[HSE06] monoclinic zirconia in P2₁/c, pair made of a Si dopant on a Zr site and a Ta dopant on a Zr site, charge 0, spin 1/2, about C1 symmetry, nucleus: Zr with 7 O at 2.04 to 2.28 Å, 3.47 Å from the atom with the most spin (remark: hardly checked against measurements for such a metal; this charge is never the stable one; the isotropic part lacks core polarization): Zr-91 spin-dipolar hyperfine constant A_dip (A∥ = A_iso + 2A_dip) = -1.27 MHz
[r2SCAN on HSE06 geometries] ordered Hf₀.₅Zr₀.₅O₂ in Pc, pair made of a W dopant on a Hf site and a missing Hf atom, polar orthorhombic phase, Hf and Zr in alternate (001) planes, charge -3, spin 1/2, about C1 symmetry, nucleus: Zr with 7 O at 2.03 to 2.26 Å, 3.42 Å from the atom with the most spin (remark: hardly checked against measurements for such a metal; the isotropic part lacks core polarization; in a test radical the isotropic part was over 25% off the all-electron value): Zr-91 spin-dipolar hyperfine constant A_dip (A∥ = A_iso + 2A_dip) = -0.60 MHz